r2SCAN+SOC gives MAX-phase Ti2GeC a volume of 13 Å³ per atom.
DFT-PBEsol predicts that tetragonal NbTiSb (P4/nmm) has a volume of 18 Å³ per atom.